Calculated properties

## cubic Cu [#229]
DFT (PBEsol) results
DOS within ~0.2 eV of EF: 0.309 states/eV per atom
mean carrier speed at the Fermi energy: 10.89 10⁵ m/s
elastic stiffness c11: 157.8 GPa
elastic stiffness c12: 167.6 GPa
elastic stiffness c44: 115.0 GPa

## akimotoite (MgSiO₃) [#148], at 2.5 GPa
DFT (PBEsol) results
remark: doubtful
direction-averaged hole mass mh (harmonic mean): 2.179 m_0

## Nb4BPS2 [P-3m1]
vdW-DF-cx results
remark: doubtful: it includes the strain energy of another functional's geometry
heat of formation: -0.94 eV atom⁻¹

## trigonal Sn₂CuAu [#164], -1.2% uniaxial strain along [0001]
PET-OMAD-S (machine-learned potential) results
strain energy Es: 0.922 meV per atom
applied uniaxial stress (σ > 0 for tension): -1.198 GPa

## trigonal NbTiHfN₃ [#164], P-3m1 order with 0% unlike pairs
DFT (PBEsol) results
DOS within ~0.4 eV of EF: 0.396 states/eV per atom
energy difference ΔE with respect to the P3m1 ordered configuration: 10.19 meV per atom

## hexagonal BiInCo₄ [#187], at 3 GPa
PET-OMat-S (machine-learned potential) results
mean atomic volume: 14.3 Å^3/atom

## tetragonal Ti₂ZrBa₃O₉ [#99], +2% biaxial strain in the (001) plane
DFT (PBEsol) results
a: 4.133 Å
lattice constant c: 11.95 Å
mass density: 6.044 g/cm^3
average distance from each atom to its closest neighbor: 2.170 Å
longest O–neighbour distance in the first coordination sphere: 2.115 Å
strain perpendicular to the (001) plane: -1.592 %

## orthorhombic Mn₂RbCsF₁₀ [#26]
r2SCAN meta-GGA results
largest atomic spin magnetic moment: 2.800 μ_B

## monoclinic Ga₂InSc₃N₆ [#12], C2/m order with 40% unlike pairs
DFT (PBEsol) results
mean atomic volume: 10.9 Å^3/atom

## AuCu3-type Sn₃Th, -2% biaxial strain in the (001) plane
r2SCAN meta-GGA results
remark: without LO-TO splitting
highest optical phonon frequency at Γ: 140 cm^-1

## tetragonal ordered GaTe₀.₅S₀.₅ [#123]
DFT (PBEsol) results
lowest optical phonon frequency at Γ (imaginary shown as negative): -128.4 cm^-1

## beta-Si3N4 [P63/m], at 1.5 GPa
DFT (PBE) results
mass density: 3.148 g/cm^3
average distance from each atom to its closest neighbor: 1.742 Å
minimum nearest-neighbour distance for Si: 1.739 Å
experimental value: Si3N4 (β, P63/m) at ambient pressure: density = 3200 kg/m³

## tetragonal Ni₅Pt₂Fe [#123], -1.5% biaxial strain in the (001) plane
DFT (PBEsol) results
calculated energy gap: 0.00 eV

## trigonal GeSi₂ [#164]
GW (G₀W₀@PBE) results
calculated minimum vertical band gap: 1.754 eV

## tetragonal HfFe₂BaO₆ [#123], on the lattice of BaAl2HfO6
DFT (PBEsol) results
average distance from each atom to its closest neighbor: 1.999 Å
mean bond length between the Fe site and its 6 nearest neighbours: 1.881 Å

## tetragonal ordered In₀.₅Ga₀.₅As [#123]
r2SCAN meta-GGA results
heat of formation: 0.19 eV atom⁻¹